transition-state theory on ωB97M-V//r2SCAN+rVV10 predicts that (cyclopentadienyl)tris(dimethylamido)hafnium adsorbed on a full inhibitor layer of butylphosphonic acid (bound by BuPO3H2 + OH* → PC4H10O3* + H2O; 3.4 per nm²), less one molecule per cell, on a-SiO₂ with an OH site density of 4.1 sites/nm² (1.45 nm² surface unit cell) (remark: not checked against measurements; one patch of a glass that a learned potential made; the slab has a lower form; with estimated vibrations) has a Arrhenius activation energy of molecular desorption (250 °C) of 1.09 eV, a log10 of the rate constant of molecular desorption in s⁻¹ (150 °C) of 6.1, a log10 of the rate constant of molecular desorption in s⁻¹ (250 °C) of 8.6 and a log10 of the rate constant of molecular desorption in s⁻¹ (350 °C) of 10.3.